DFT (r2SCAN) predicts that η-Cu2In has a states at the Fermi level of 0.18 per eV per atom.
DFT (r2SCAN) gives Ca6IrZn in Amm2 a states at the Fermi level of 0.67 per eV per atom.
DFT (r2SCAN) gives Ti5In2Si2 in Cmce a states at the Fermi level of 0.75 per eV per atom.
DFT (r2SCAN) predicts that W2Ir3B5 in Imm2 has a states at the Fermi level of 0.27 per eV per atom.